crystal	symmetry	system	functional	result
Ti5Co	P63/mmc	(10-10) surface, 9.4 Å film	HSE06 hybrid DFT	density of states within about 0.2 eV of the Fermi level 0.732 states/eV per atom
ordered W₀.₅Mo₀.₅Pt	P4/mmm	neutral molybdenum-site vacancy (VMo), 32-atom supercell, referenced to the pure elements	r2SCAN meta-GGA	formation energy 1.63 eV